DFT results

Ga4TeSeS2, V_S^0 (site 1 of 2) in a sheet, 32-atom cell, from the pure elements by PBEsol → E_f 3.2 eV